DFT results

compound	space group	system	functional	result
Be2Bi2Si2Zr3	P-3m1, trigonal	-	r2SCAN	density 6.92 g/cm³; cohesive energy 4.86 eV/atom; states at Fermi level 0.248 per eV per atom
KRb2SSe3V	Pnma, orthorhombic	-	r²SCAN+rVV10	volume 31.4 Å³/atom
MgHf4Nb6Sn4C8	R-3m	(0001) surface	r2SCAN	surface energy 0.32 J/m2
BiMg2VO6 (bismuth magnesium vanadium oxide)	Cmcm, orthorhombic	-	HSE06	computed least direct gap 4.69 eV